Compound  Space group  Case  Method  Result  expt.
MgPt5As  P4/mmm  -  r²SCAN  density 16.08 g/cm³; energy above competing phases -26 meV/atom; cohesive energy 5.23 eV/atom; states at Fermi level 0.38 per eV per atom  -
Bi2Sb2S3  R-3m  nonmagnetic calculation  r²SCAN+D4  density 6.42 g/cm³; states at Fermi level 0.027 per eV per atom  -
U2Al  P6/mmm  -  r²SCAN  density 15.19 g/cm³; energy above competing phases 21 meV/atom; cohesive energy 4.96 eV/atom; states at Fermi level 1.43 per eV per atom  -
Ag2HgSiSe4  I-4  -  r²SCAN  density 6.09 g/cm³; energy above competing phases 6 meV/atom; cohesive energy 2.95 eV/atom  -
Cu2GeTeS2  Cc  -  r²SCAN  density 5.20 g/cm³; energy above competing phases 64 meV/atom; cohesive energy 3.56 eV/atom  -
Pb8BiIn15O40  Cm  -  r²SCAN  density 7.24 g/cm³; energy above competing phases 48 meV/atom; cohesive energy 4.15 eV/atom  -
Li3Ni5O10  P1  -  r²SCAN+U+rVV10  density 4.84 g/cm³; energy above competing phases 42 meV/atom  -
orthorhombic CaPbO3  -  -  r²SCAN  density 7.17 g/cm³; energy above competing phases 17 meV/atom; cohesive energy 4.63 eV/atom  -
rhombohedral NdOF  -  -  optB86b-vdW  density 6.65 g/cm³; energy above competing phases -49 meV/atom  NdOF (phase not stated): density = 6.69 g/cm³
AgIn16Ge16Te47  P1  -  r²SCAN+rVV10  density 5.98 g/cm³; energy above competing phases 20 meV/atom; cohesive energy 3.10 eV/atom; states at Fermi level 0.11 per eV per atom  -
Sc10As3Se3  P-62m  -  r²SCAN  density 4.90 g/cm³; energy above competing phases 105 meV/atom; cohesive energy 4.75 eV/atom; states at Fermi level 0.47 per eV per atom  -
YInS3  P21/m  -  r²SCAN  density 3.58 g/cm³; energy above competing phases 52 meV/atom; cohesive energy 4.61 eV/atom  -
ordered GaSb0.25P0.75  Amm2  -  r²SCAN+rVV10  density 4.65 g/cm³; energy above competing phases 69 meV/atom; cohesive energy 3.56 eV/atom  -
ordered Sr0.125Ca0.875VO2  C2  -  r²SCAN  density 4.60 g/cm³; energy above competing phases 58 meV/atom; cohesive energy 5.78 eV/atom  -
HfZr2Fe9  R-3m  -  r²SCAN  density 8.44 g/cm³; energy above competing phases 39 meV/atom; cohesive energy 5.11 eV/atom; states at Fermi level 0.40 per eV per atom  -
LiY16Si31  Fmm2  -  r²SCAN  density 4.17 g/cm³; energy above competing phases 85 meV/atom; cohesive energy 4.99 eV/atom; states at Fermi level 0.52 per eV per atom  -